| Compound | Space group | Case | Theory | Remark | Result |
|---|---|---|---|---|---|
| aqueous conversion of [Ba(C3H2O4)(H2O)8] (tricapped trigonal prismatic, singlet, ligand bound by 1 carboxyl O) to [Ba(C3H2O4)(H2O)6] (dodecahedral, singlet, ligand bound by 2 carboxyl O) | - | balanced by liquid water; ligand, in any protonation state: malonate | PBE0-D3(BJ)/SMD//B3LYP-D4 with no outer waters | not checked against measurements | standard Gibbs energy change at 25 °C -15.5 kJ/mol |
| tetragonal ordered In0.5Al0.5P | P-4m2, tetragonal | substitutional germanium on the indium site (Ge_In) | r2SCAN | - | unpaired electrons (charge +1) 0.0; unpaired electrons (charge 0) 1 |
| single Ti adatom at a close-packed step on the Ag(100) surface | - | - | transition-state theory on PBEsol with r²SCAN+rVV10's prefactor | the same calculation in r2SCAN+rVV10 missed its lab check on barriers; the adatom is metastable, as it's lower once it enters or rearranges the surface; the prefactor is assumed, and may be tenfold off | rate per path of descending the step by exchange (25 °C) 5.5e+07 s⁻¹; rate per path of descending the step by exchange (100 °C) 5.3e+08 s⁻¹; rate per path of descending the step by exchange (250 °C) 7e+09 s⁻¹; rate per path of descending the step by exchange (400 °C) 2.9e+10 s⁻¹ |
| cubic O3Y2 | Ia-3, cubic | substitutional zirconium on the yttrium site neighboring substitutional fluorine on the oxygen site (Zr_Y–F_O), charge +1, spin 1/2, on the Y site with 6 O at a mean 2.28 Å, about C1 symmetry, nucleus: O with 4 Y at 2.24 to 2.32 Å, 3.9 Å from the atom with the most spin | r²SCAN on HSE06 geometries | in a test radical the isotropic part was over 25% off the all-electron value | isotropic ¹⁷O hyperfine coupling a -10.0 MHz; axial ¹⁷O hyperfine coupling b (A∥ = a + 2b) -2.32 MHz |
| amorphous SiO_x (x = 1.75) in a supercell of composition Si40O70 | - | one He atom | r²SCAN on r²SCAN+rVV10 geometries | not checked against measurements; the glass is a bond-switching model | barrier to permeation (highest point of the easiest path through the glass, relative to the free gas, median over 5 cells) 0.27 eV |
| Co/Si-terminated CoSi2(110) with one Si atom 3.8 Å below the surface replaced by Ga | - | - | BEEF-vdW on rescaled rev-vdW-DF2 geometries | the same calculation in rev-vdW-DF2 missed its lab check on pure metals | substitution energy (Ga taken from gaseous GaH3 minus 3/2 H2, Si returned to solid Si) -0.73 eV |
| hydroxylated hexagonal-phase La2O3 (0001) (OH coverage = 10.0 nm⁻²) | - | reaction O-H* + O-La(iPrCp)2* → (O)2La(iPrCp)* + iPrCpH (later ligand exchange; following O-H* + La(iPrCp)3 → O-La(iPrCp)2* + iPrCpH; the grafted La is bonded to one O and two OH of the surface), 1.20 nm² supercell | r²SCAN+rVV10 | - | zero-point correction to the activation barrier -0.07 eV; zero-point correction to the reaction energy (to the separated products) 0.02 eV |
| amorphous In-Ga-Zn oxide (In:Ga:Zn = 5:1:3) | - | In atom (bonded to 5 O; 2.93 Å from the defect) at interstitial H (charge +1; as a hydroxyl; nearest metals In at 2.6 Å, In at 2.6 Å, In at 2.7 Å, In at 2.7 Å and In at 2.8 Å) | r2SCAN | such values missed their lab check, which had only other elements; a learned potential made the glass | quadrupole coupling C_Q of ¹¹⁵In 283 MHz; field-gradient asymmetry η 0.31 |